DFT results

Formula; Symmetry; Case; Functional; Remark; Result
H-terminated Si(111) with one H per top-layer Si atom; -; "etch step (*Si)SiF3 → *SiF + SiF2(g) (SiF2 leaving; once the site has reacted with 2 HF), cell area 1.15 nm²"; r2SCAN+rVV10; -; d(Si–F) of the new bond in the product 1.63 Å
F at the asymmetric 61.9° grain boundary (1 -5 5)/(-7 -1 1) (Σ17) in fluorite CoSi2; -; lowest arrangement found, 3.96 solute atoms per nm²; GGA-PBEsol; "not checked against measurements; the solute changed the boundary's structure; a lower structure may exist"; average segregation energy per impurity atom with respect to its preferred site in bulk CoSi₂ (negative = favourable) -2.99 eV
CuAu-I ordered InGaAs2; P-4m2; O on As's site, In and Ga in alternate (001) planes (the real alloy is mostly random), charge +1, Cs symmetry, local vibrational mode: the highest of 2, mainly a stretch of Ga-O; PBEsol at r2SCAN's lattice; -; harmonic vibrational frequency (64-site supercell, single k-point) 441 cm^-1
Ni_2 cluster on low-cristobalite SiO₂(101) with 4.9 single silanol groups per square nanometre; -; most stable configuration found, no reaction with the surface; rev-vdW-DF2; "the same calculation in r2SCAN+rVV10 missed its lab check; rests on an intact structure that is metastable against reacting with the surface; the program warned about an electronic state"; per-atom atomisation energy of the adsorbed cluster into gas-phase atoms, leaving the clean slab 1.99 eV
formation of [Co(HO₂)(H₂O)₅]²⁺ from [Co(H₂O)₆]³⁺ and HO₂⁻ in aqueous solution with release of H₂O; -; ligand, in any protonation state: peroxide; r2SCAN-D4/SMD//B3LYP-D4 with 12 explicit outer waters; "the same calculation in ωB97M-V/SMD missed its lab check; the method's mean absolute error on like measurements is 1.9 log units; a ligand is largely a radical, so the oxidation state is only formal"; common logarithm of the equilibrium binding constant at 25 °C 7.0
amorphous In-Zn oxide (In:Zn = 1:3); -; "O atom (bonded to 4 Zn; 3.54 Å from the defect) at an O vacancy (charge 0; the missing O was bonded to 1 In and 3 Zn; nearest metals Zn at 1.8 Å, Zn at 1.8 Å, Zn at 1.8 Å, In at 2.2 Å and Zn at 3.1 Å)"; HSE06 on r2SCAN geometries; "such values missed their lab check; a learned potential made the glass; includes a lasting rearrangement of the glass"; ¹⁷O C_Q 2.06 MHz
model of the native oxide film on cobalt, wurtzite CoO(0001) with bridging OH at a surface density of 5.7 nm⁻²; -; "reaction BuSH → SBu* + H* (by S-H scission; BuSH = butanethiol), supercell area of 1.40 nm²"; HSE06-D3(BJ)//r2SCAN+rVV10; not checked against measurements; ΔE, separated reactants → adsorbed products, annealed surface -1.70 eV
the reaction CH3C(CH3)O* → CH3CCH3* + O* on Si-terminated C54-TiSi2(111); -; -; harmonic transition-state theory on r2SCAN+rVV10//rev-vdW-DF2; the same calculation in rev-vdW-DF2 missed its lab check on barriers; "log10 k_fwd (s⁻¹) at 200 °C 8.2; log10 k_fwd (s⁻¹) at 300 °C 9.1; log10 k_fwd (s⁻¹) at 400 °C 9.7; base-10 logarithm of the per-site reverse rate constant in s⁻¹ at 300 °C and unit coverages 3.3; base-10 logarithm of the reactive sticking coefficient at 300 °C -0.1"
amorphous In-Zn oxide (In:Zn = 1:2); -; O atom (bonded to 2 In and 2 Zn at 2.05 to 2.20 Å), defect-free, quenched sample 2; LAK on r2SCAN geometries; "such values missed their lab check; a learned potential made the glass"; ¹⁷O C_Q 2.74 MHz
gaseous RuCl4⁻; -; quartet, anion of: ruthenium tetrachloride; ωB97X-D3(BJ); -; "central atom–ligand distance d(Ru–Cl) 2.279 Å; minimum Cl-Ru-Cl angle 90 degrees; largest ∠Cl–Ru–Cl 179 degrees"
gas-phase reaction Mo(OEt)6 + NH3 → Mo(NH2)(OEt)5 + EtOH; -; -; r2SCAN-D4//PBE0-D3(BJ); not checked against measurements; ΔH_298K for the reaction 53.1 kJ/mol
formation of [SbF₅(OH)]⁻ and H₂O from [SbF₄(OH)₂]⁻ and HF in aqueous media; -; -; ωB97M-V/C-PCM//B3LYP-D4 with no outer waters; not checked against measurements, and ωB97M-V/SMD's mean absolute error on binding constants is 8.1 log units; log10 equilibrium constant (25 °C) 4.7
gas-phase dissociative ionization e⁻ + SnCl2(NMe2) → SnCl2 + NMe2⁺ + 2 e⁻; -; -; ωB97M-V//ωB97X-D3(BJ); "not checked against measurements; a ground state's spin is unsure; the ion is taken intact, though it has a lower isomer"; thermodynamic threshold (T = 0 K) 9.85 eV
single Rh atom on Se-deficient freestanding monolayer 1T-PtSe₂, one Se atom removed from the top surface; -; at its adsorption site for approach from above, sheet supercell of 47 atoms; r2SCAN+rVV10; -; "HOMO level, with the atom-side vacuum level as zero -5.79 eV; E_LUMO − E_vac (atom side) -4.93 eV"
WC; P-6m2; cleavage on the (10-10) plane, WC-type structure, cut between atomic planes 1.68 Å apart, with C outermost on one side and W on the other; r2SCAN meta-GGA; -; "traction at a rigid opening displacement of 0.15 Å 39.4 GPa; traction at a rigid opening displacement of 0.3 Å 59.3 GPa; traction at a rigid opening displacement of 0.45 Å 66.8 GPa; traction at a rigid opening displacement of 0.52 Å 67.5 GPa; traction at a rigid opening displacement of 0.6 Å 66.7 GPa; traction at a rigid opening displacement of 0.8 Å 60.6 GPa"
In-Ga-Zn oxide (amorphous, 2:1:1 metal atomic ratio); -; "In atom (neighbours O at 2.11, 2.12, 2.17, 2.20 and 2.21 Å; nearest metal Ga at 3.10 Å; 4.76 Å from the defect) at an O vacancy holding one H (charge 0; as H on metal; the missing O was bonded to 1 In, 1 Ga and 1 Zn; nearest metals Zn at 2.0 Å, Ga at 2.2 Å, In at 2.2 Å, Ga at 3.0 Å and Zn at 3.5 Å)"; LAK on r2SCAN geometries; "not checked against measurements; a learned potential made the glass; the structure isn't a minimum in HSE06; it may ionize in a larger cell; the isotropic part lacks core polarization; this form is never the stable one in HSE06"; "a_iso(¹¹⁵In) 84.0 MHz; principal value of A(¹¹⁵In) with the smallest magnitude 72.0 MHz; ¹¹⁵In HFCC (intermediate-magnitude principal component) 72.0 MHz; principal value of A(¹¹⁵In) with the largest magnitude 107 MHz"
Cu₂O(100) slab with 5.6 bridge-bonded OH per nm² (native Cu oxide model); -; reaction O-H* + RuO4 → O-RuO3(OH)*, cell footprint 1.43 nm², gas pressure set to 10 Pa; transition-state theory on r2SCAN+rVV10; "this method missed its lab check on sticking probabilities; a lower path may exist; a structure isn't fully relaxed; the path was followed in a higher electronic state"; log10 of the reverse rate constant in s⁻¹ at 250 °C 7.1
tetragonal (P42/nmc) Hf0.75Zr0.25O2 with Ba on 3.12% of the cation sites and compensating vacancies on 1.56% of the O sites; -; stress-free, one quasi-random Hf23Zr8BaO63 cell; HSE06 hybrid DFT; "not checked against measurements; the tetragonal cell is distorted, and is tetragonal only on average"; calculated band gap Eg (counting any defect levels) 5.72 eV
zinc-blende GaAs; F-43m; P on Ga's site, charge +1, spin 1/2, about C3v symmetry, nucleus: Ga with 4 As at 2.44 to 2.49 Å, 2.49 Å from the atom with the most spin, mean of 3 alike; HSE06 hybrid DFT; -; "net spin within the atom's Voronoi cell 0.004 electrons; spin-up minus spin-down s occupation in the atom's PAW sphere -0.001 electrons; p-projected spin magnetization within the atom's PAW sphere -0.001 electrons; Nd↑ − Nd↓ in the atom's PAW sphere 0.003 electrons"
a regular Hf-O bond near the interface of amorphous HfO2 on amorphous In2O3; -; 2.0 Å into the amorphous HfO2 from interface 1, total charge 0, reaction: among the atoms of Hf-O + HF, a step that breaks In-O, In-O, In-O, In-O, In-O, Hf-O, Hf-O, Hf-F, Hf-O, Hf-O and Hf-F and forms In-O, In-O, In-O, In-O, Hf-O, Hf-O, Hf-F, Hf-F, Hf-O and Hf-O; HSE06 hybrid DFT; "one path at one site in one model; may include a change elsewhere in the stack; not checked against measurements"; "initial-state energy on the reaction path, measured from the bare neutral site and isolated HF -0.87 eV; formation energy of the final state from the neutral site and gas-phase HF -0.24 eV"
substitutional nitrogen impurity (N_O) in amorphous Ga₂O₃; -; O site originally coordinated by three Ga atoms at 1.83, 1.90 and 1.93 Å; HSE06 hybrid DFT; "a learned potential made the glass; not checked against measurements, and a related check on crystals missed; one site in one model"; "ΔE for filling V_O with ½N₂ (q = 0 → -1, EF = E_CBM, negative if favorable) -0.98 eV; ΔE for filling V_O with ½N₂ (q = +2 → -1, EF = E_CBM, negative if favorable) -3.00 eV"
Ta-adsorbed fcc Ir(111), 1 Ta atom per simulation cell; -; surface cell area 102 Å²; PBEsol + Boltzmann transport; the same calculation in r2SCAN missed its lab check; "drift-momentum loss fraction 1 − p on electron scattering (specular = 0) 0.732; excess resistivity × film thickness per surface, thick-film limit 4.30 μΩ cm nm; diffuse scattering cross-section per defect, σ_diff 20.1 Å²; Δ(ρt)/nd with nd in nm⁻² (clean surface as reference) 1.18 μΩ cm nm"
reduced-density amorphous InGaZnO₄ (ρ = 4.75 g cm⁻³); -; "O atom (bonded to 2 In and 1 Ga; 2.86 Å from the defect) at an O vacancy holding one H (charge -1; as H on metal; the missing O was bonded to 2 In and 1 Ga; nearest metals Ga at 1.9 Å, In at 2.0 Å, In at 3.1 Å, Zn at 3.1 Å and In at 3.8 Å)"; HSE06 on r2SCAN geometries; "such values missed their lab check; a learned potential made the glass; it may ionize in a larger cell; metals trap two of the electrons, and in HSE06 such forms are almost never as stable as charge +1"; ¹⁷O C_Q 5.56 MHz
amorphous In₂O₃ (a-In₂O₃); -; "O atom (bonded to 4 In; 3.97 Å from the defect) at an O vacancy holding two H (charge 0; as two H on metals; the missing O was bonded to 4 In; nearest metals In at 1.8 Å, In at 2.4 Å, In at 2.5 Å, In at 3.1 Å and In at 3.7 Å)"; HSE06 on r2SCAN geometries; "such values missed their lab check; a learned potential made the glass"; ¹⁷O C_Q 1.73 MHz